crystal	system	theory	remark	quadrupole coupling C_Q of ¹⁷O [MHz]	field-gradient asymmetry η
non-crystalline In-Ga oxide of metal composition In:Ga = 1:2	O atom (bonded to 3 Ga; 3.13 Å from the defect) at an O vacancy (charge 0; the missing O was bonded to 2 In and 2 Ga; nearest metals In at 1.8 Å, Ga at 2.1 Å, Ga at 2.1 Å, In at 2.6 Å and Ga at 3.3 Å)	r²SCAN	such values missed their lab check; a learned potential made the glass	5.12	0.42